Simulation summary

Within scalar-relativistic CCSD(T), an isolated system of one neutral iodine atom and one neutral rhenium atom (spin treatment: unrestricted, state: lowest found) (remark: less sure, as one determinant describes the pair poorly; unlike r2SCAN's) is found to have a N↑ − N↓ at 2.4 Å separation of 4. The etch step (*Si)2(*SiF)SiF → (*Si)2SiF2 + *Si (F moving from its neighbour; once the site has reacted with 1 F2) on p(2×2) asymmetric-dimer reconstruction of bare Si(100) (1.18 nm² surface cell) was studied in RPBE//r²SCAN+rVV10 (remark: r2SCAN+rVV10 missed its lab check on barriers), where its Ea equals 1.82 eV and its reverse reaction barrier equals 0.28 eV. Within PBEsol, SrTiO3 perovskite (2 N_O + 1 O vacancy per 8 f.u.) (0 K clamped monodomain response, lowest-energy atomic arrangement found, zero-stress geometry in P1, axes apc ≤ bpc ≤ cpc) (remark: the same calculation in r2SCAN+rVV10 missed its lab check; functionals disagree on whether it's polar; the cell is polar, so this may be a frozen ferroelectric's response; omits the quantum motion that keeps real SrTiO3 non-polar) is found to have an effective k value along b over ±1 MV/cm of 158, an induced polarisation along the b axis at 1 MV/cm, in the stiffer sense of 11.85 μC/cm2, a dielectric energy density at 1 MV/cm applied in the less easily polarised sense of the b axis of 4.77 J/cm³, a ΔPb from 0 to 1 MV/cm (E ∥ b, softer sense) of 16.01 μC/cm2 and a charged energy density for a b-axis field of 1 MV/cm with the dielectrically softer polarity of 4.33 J/cm³. The complex formed by N incorporated on the Se sublattice and P incorporated on the Se sublattice in 2H-WSe2 (space group P63/mmc) (polytype 2H, measured unit-cell dimensions, charge q = 0) was studied in r2SCAN, where its W Bader charge (one atom, 1.5 Å from the defect center) equals 1.31 e, its W Bader charge (one atom, 2.7 Å from the defect center) equals 1.32 e, its W Bader charge (one atom, 2.8 Å from the defect center) equals 1.08 e, its mean QTAIM charge q(Se) of 2 atoms 2.8 Å from the centre of the defect equals -0.55 e, its Se Bader charge (one atom, 3.3 Å from the defect center) equals -0.55 e and its W Bader charge (one atom, 3.5 Å from the defect center) equals 1.32 e.